AlIn4GaN6 (Cm) by GGA-PBEsol => volumetric mass density 6.436 g cm⁻³, nearest-neighbor distance averaged over all atoms 1.996 Å, a-axis lattice constant 5.894 Å, cell parameter along the b axis 10.23 Å, lattice parameter c 5.480 Å, angle β between the conventional lattice vectors a and c 90.06 degrees
graphite (C) (P63/mmc, hexagonal), neutral vacancy (VC) (site 2 of 2), 36-atom cell, μi = μi(pure element) by vdW-DF-cx (remark: doubtful: it includes the strain energy of another functional's geometry) => E_f 7.92 eV
triclinic MgZnGeSiN4 (P1, triclinic) by GLLB-SC => hole conductivity effective mass (directional harmonic mean) 1.400 m₀
LaGaAl, (100) film, ~13 Å thick, indexed on the ordered crystal's axes, outermost Al replaced by Zn by GGA-PBE => electronic density of states near the Fermi level (within about 0.2 eV) 0.935 states/eV per atom
orthorhombic HfPdSi (Pnma, orthorhombic), Zr substituting for Hf (ZrHf), x_Zr = 25% by GGA-PBEsol => a-axis lattice constant 6.546 Å, cell parameter along the b axis 3.848 Å, lattice parameter c 7.536 Å, avg. dopant–NN distance (15 neighbors) 3.032 Å, ΔV_atom/V_atom 0.569 %
tetragonal PbSi3Ge4 (P-4m2, tetragonal), neutral Ge vacancy defect (VGe) (next to 4 Si), simulation box of 32 atoms by GGA-PBEsol => avg. 1NN radial relaxation around the defect (+ outward, − inward) -0.637 Å, maximum displacement of a host atom from its unrelaxed position 2.275 Å
4H-BaRuO3 (P63/mmc), In substituting for Ru, 1 in 8 by r²SCAN => electronic density of states near the Fermi level (within about 0.4 eV) 0.560 states/eV per atom
rhombohedral Ni2AuAlSb2(11-20) surface (R3m, rhombohedral), 6.2 Å thick film by GGA-PBEsol => E_vac − EF 4.69 eV
monoclinic WMoS2Se2 (Pm, monoclinic), sheet, number of layers: 2 by optB88-vdW => IP 5.36 eV
Mg6ZnCdO8 (Cm) by MACE-MPA-0 (machine-learned potential) => GH 40.68 GPa, VRH Young's modulus 108.8 GPa, frequency of the highest optical mode at Γ in the computed cell 535.7 cm^-1, mixing energy relative to Mg3ZnO4 and Mg3CdO4 in the Pm structure 3.993 meV per atom
ordered Sc0.5Al0.5N, (11-20) film, ~8 Å thick ({110} of the parent cubic lattice) by LDA (VWN) => calculated Eg 0.59 eV
Heusler ScCu2In (Fm-3m), (110) surface, 6.7 Å film by GGA-PBEsol => E_vac − EF 4.18 eV